crystal  space group  case  functional  remark  result
monoclinic hafnium oxide  -  W(Hf) center, charge -2, spin 1, about C1 symmetry, nucleus: Hf with 7 O at 2.04 to 2.25 Å, 3.45 Å from the atom with the most spin  PBEsol on HSE06 geometries  this charge is never the stable one  atomic spin population (Voronoi partitioning) 0.014 electrons
Si(100)-(2×1):H with one H per dimer atom  -  reaction Si-H* + Si(nPr)(OMe)3 → Si-OMe* + SiH(nPr)(OMe)2 (Si(nPr)(OMe)3 = trimethoxy(propyl)silane), 10 Pa gas pressure, 1.18 nm² cell  transition-state theory on optB88-vdW//r2SCAN+rVV10  r2SCAN+rVV10 missed its lab check on sticking probabilities  Arrhenius parameter Ea for the rate constant from the adsorbed state at 250 °C 1.32 eV; base-10 logarithm of the unimolecular rate constant from the adsorbed state in s⁻¹ at 250 °C -3.1; base-10 logarithm of the reverse rate coefficient in s⁻¹ at 250 °C 0.8; log10 of the reaction probability at 250 °C -15.2
h-BN-like GaN with 8.33% Y substitution on the cation sublattice, layers constrained to be planar  -  epitaxial constraint: wurtzite-phase (0001), biaxial strain -2%, single quasirandom configuration, Ga₄₄Y₄N₄₈  r2SCAN+rVV10  not checked against measurements  energy relative to the wurtzite film 594.0 meV per formula unit
RuAl  Pm-3m  free-standing 0.63 nm thick (110) film, 3 atomic layers, 300 K, current along [001]  PBEsol on rescaled r2SCAN geometries  not checked against measurements  conductance per unit width in the ballistic limit (Fermi energy shifted by -0.2 eV) 9.72 G₀/nm; conductance per unit width in the ballistic limit (Fermi energy shifted by -0.1 eV) 9.01 G₀/nm; conductance per unit width in the ballistic limit (Fermi energy shifted by +0.1 eV) 8.72 G₀/nm; conductance per unit width in the ballistic limit (Fermi energy shifted by +0.2 eV) 7.98 G₀/nm